Simulation summary

formula  symmetry  case  theory  result
cubic perovskite BaMoO₃  Pm3̄m, cubic  element: O, hole: whole  r2SCAN, with a whole hole  O K-edge XANES first-peak cross section (full core hole) 0.276 Mb
HfTi₂N  Cmmm, orthorhombic  -  DFT-r2SCAN  theoretical band gap 0.0 eV